First-principles data

compound & space group & functional & remark & result \\
\hline
Ti(10-10) contact on AlN(11-20), coincidence cell 2 & - & r2SCAN+rVV10 with HSE06 band edges & this method failed a lab check: a barrier's change between two metals on one substrate & φBn 2.80 eV; φBp 2.84 eV \\
Tb3Zn2Ga & P-3m1 & r2SCAN & - & formation energy -0.49 eV/atom \\
Ar(110)/BeS(110) stack & - & r2SCAN+rVV10 with HSE06 band edges & - & valence band lineup (Ar measured from BeS) -3.87 eV; conduction band lineup (Ar measured from BeS) 2.47 eV \\
SiO2(001) [P41212]/ferroelectric orthorhombic HfO2(100) stack & - & r2SCAN+rVV10 with HSE06 band edges & - & valence band lineup (SiO2 measured from HfO2) -0.913 eV; conduction band lineup (SiO2 measured from HfO2) 0.602 eV \\
KErS2(10-14) covered by ZnSe(110) & - & r2SCAN+rVV10 & - & W_sep 0.537 J m-2; d_min (film–substrate) 2.39 Å; interface dipole 1.19 eV \\
cubic ZrO2(111) covered by ZrS2(0001), coincidence cell 2 & - & r2SCAN+rVV10 & - & W_sep 0.312 J m-2; d_min (film–substrate) 2.91 Å; interface dipole 0.106 eV \\
ScZrTiOs2Ir & P4mm, no. 99 & r2SCAN & - & net magnetization 0.00 μB per atom \\
KSmS2(10-14) covered by tetragonal YSi2(103) & - & r2SCAN+rVV10 & - & d_min (film–substrate) 2.26 Å; interface dipole 1.21 eV \\